formula & method & remark & adatom–Cu bond length (shortest) at the lowest-barrier diffusion transition state [Å] & elevation above the unadsorbed surface's outermost atom at the activated state of the easiest hop [Å] & Bader charge in the transition state (TS) of the easiest hop [e] & abs(m_s) of the adatom from Hirshfeld partitioning, saddle point of the lowest-barrier hop [μ_B] \\
\hline
Mo monomer on Cu(100) with a quarter of the first-layer atoms replaced by Ta & r2SCAN+rVV10 & a lower site may have been missed; the added element's arrangement is assumed & 2.39 & 1.34 & -0.17 & 0.00 \\